DFT results

With PBE, we obtain for HgZnTe₂ (space group #26) a ρ of 6.57 g/cm^3, an energy relative to competing phases of 16 meV/atom, an atomization energy per atom of 1.83 eV atom⁻¹ and a total density of states (TDOS) at E_F of 0.002 per eV per atom.
Calculations on Ba₅In₄Te₄S₇ (space group #44) with PBE yield a ρ of 4.76 g/cm^3, an energy relative to competing phases of -9 meV/atom and an atomization energy per atom of 3.81 eV atom⁻¹.
Calculations on Ca13Ni2Zn3 (space group Immm) with r2SCAN yield a ρ of 2.41 g/cm^3, an energy relative to competing phases of 35 meV/atom, an atomization energy per atom of 2.34 eV atom⁻¹ and a total density of states (TDOS) at E_F of 0.79 per eV per atom.
Calculations on HfCoAs₂ (space group #164) with r2SCAN yield a ρ of 9.47 g/cm^3, an energy relative to competing phases of 53 meV/atom, an atomization energy per atom of 4.85 eV atom⁻¹ and a total density of states (TDOS) at E_F of 0.47 per eV per atom.
Calculations on RbAuI₃ (space group #139) with r2SCAN+rVV10 yield a ρ of 5.55 g/cm^3, an energy relative to competing phases of 10 meV/atom and an atomization energy per atom of 2.55 eV atom⁻¹.
Calculations on ScHfAsTe (space group #160) with r2SCAN yield a ρ of 8.02 g/cm^3, an atomization energy per atom of 5.12 eV atom⁻¹ and a total density of states (TDOS) at E_F of 0.071 per eV per atom.
Calculations on ZnInNTe (space group #33) with r2SCAN yield a ρ of 6.38 g/cm^3 and an atomization energy per atom of 2.97 eV atom⁻¹.
With r2SCAN, we obtain for Fe2InCrS6 (space group C2/c) a ρ of 3.94 g/cm^3, an energy relative to competing phases of 102 meV/atom and an atomization energy per atom of 3.92 eV atom⁻¹.
With r2SCAN+rVV10, we obtain for ScInS2 (space group R-3m) a ρ of 4.17 g/cm^3, an energy relative to competing phases of 46 meV/atom and an atomization energy per atom of 4.77 eV atom⁻¹.
Calculations on ThZr5Pt3 (space group Fmm2) with r2SCAN yield a ρ of 11.07 g/cm^3, an atomization energy per atom of 6.51 eV atom⁻¹ and a total density of states (TDOS) at E_F of 0.916 per eV per atom.
Calculations on MgZrF6 (space group Fm-3m) with r2SCAN yield a ρ of 3.00 g/cm^3, an energy relative to competing phases of -3 meV/atom and an atomization energy per atom of 5.55 eV atom⁻¹.
With r2SCAN, we obtain for Co₄GaS₈ (space group #216) a ρ of 4.31 g/cm^3, an energy relative to competing phases of 42 meV/atom, an atomization energy per atom of 4.01 eV atom⁻¹ and a total density of states (TDOS) at E_F of 0.77 per eV per atom.
Calculations on TeOBr₂Cl₂ (space group #1) with optB86b-vdW yield a ρ of 3.66 g/cm^3.
With r2SCAN+rVV10, we obtain for Ba3TeS2 (space group P-3m1) a ρ of 4.66 g/cm^3, an energy relative to competing phases of 27 meV/atom and an atomization energy per atom of 4.87 eV atom⁻¹.
With r2SCAN, we obtain for antiperovskite Sr3SbN (space group Pm-3m) a ρ of 4.75 g/cm^3, an energy relative to competing phases of -99 meV/atom and an atomization energy per atom of 3.68 eV atom⁻¹.
With r2SCAN+D4, we obtain for TaSbO₃ (space group #12) a ρ of 6.62 g/cm^3 and an energy relative to competing phases of 185 meV/atom.
With r2SCAN, we obtain for Li₂MoO₄ (space group #139) a ρ of 2.46 g/cm^3, an energy relative to competing phases of 162 meV/atom and an atomization energy per atom of 5.04 eV atom⁻¹. Experimentally, Li2MoO4 (R-3) has a density of 3.03 g/cm³ (single crystal).
Calculations on PtPb₂ (space group #140) with PBE yield a ρ of 13.73 g/cm^3, an atomization energy per atom of 3.95 eV atom⁻¹ and a total density of states (TDOS) at E_F of 0.54 per eV per atom.
With optB86b-vdW, we obtain for Ti₂AgCd (space group #123) a ρ of 7.56 g/cm^3, an energy relative to competing phases of 120 meV/atom and a total density of states (TDOS) at E_F of 1.30 per eV per atom.
Calculations on Ca2EuPd4As4 (space group Pmmm) with r2SCAN yield a ρ of 7.11 g/cm^3, an energy relative to competing phases of 2 meV/atom, an atomization energy per atom of 4.10 eV atom⁻¹ and a total density of states (TDOS) at E_F of 0.44 per eV per atom.
With r2SCAN, we obtain for KGa₃O₅ (space group #155) a ρ of 5.41 g/cm^3, an energy relative to competing phases of 25 meV/atom and an atomization energy per atom of 4.67 eV atom⁻¹.
Calculations on Sr3TeO6 (space group R-3) with PBE yield a ρ of 4.84 g/cm^3, an energy relative to competing phases of 9 meV/atom and an atomization energy per atom of 4.90 eV atom⁻¹.
Calculations on TlCuTe (space group Pnma) with r2SCAN+rVV10 yield a ρ of 9.07 g/cm^3, an energy relative to competing phases of 51 meV/atom and an atomization energy per atom of 3.16 eV atom⁻¹.
Calculations on layered LiFeO2 (space group R-3m) with r2SCAN yield a ρ of 4.35 g/cm^3 and an atomization energy per atom of 4.85 eV atom⁻¹. Measurements on LiFeO2 (cubic, Fm-3m) find a density of 4.368 g/cm³ (single crystal).
With r2SCAN+rVV10, we obtain for PbCu₂O₂ (space group #15) a ρ of 8.28 g/cm^3 and an atomization energy per atom of 4.20 eV atom⁻¹.
With PBE, we obtain for TbPt2Zn (space group P63/mmc) a ρ of 13.39 g/cm^3, an energy relative to competing phases of -40 meV/atom and a total density of states (TDOS) at E_F of 0.38 per eV per atom.
Calculations on FeCr₂Cl₆ (space group #58) with r2SCAN+U yield a ρ of 3.05 g/cm^3 and an energy relative to competing phases of 23 meV/atom.
Calculations on YCo (space group Pm-3m) with r2SCAN yield a ρ of 6.30 g/cm^3, an energy relative to competing phases of 26 meV/atom, an atomization energy per atom of 4.51 eV atom⁻¹ and a total density of states (TDOS) at E_F of 0.42 per eV per atom.
Calculations on CsMnAs (space group #129) with PBE yield a ρ of 3.85 g/cm^3, an energy relative to competing phases of -41 meV/atom, an atomization energy per atom of 2.88 eV atom⁻¹ and a total density of states (TDOS) at E_F of 0.45 per eV per atom.
Calculations on Sb₂TeSe₂ (space group #166) with r2SCAN+D4 yield a ρ of 6.00 g/cm^3, an energy relative to competing phases of 16 meV/atom and a total density of states (TDOS) at E_F of 0.01 per eV per atom.
Calculations on ScMnH₈ (space group #81) (spin polarisation off) with r2SCAN yield a ρ of 2.84 g/cm^3, an atomization energy per atom of 2.51 eV atom⁻¹ and a total density of states (TDOS) at E_F of 0.085 per eV per atom.
With r2SCAN+rVV10, we obtain for VOF2·H2O (space group Imm2) a ρ of 2.67 g/cm^3 and an atomization energy per atom of 4.57 eV atom⁻¹.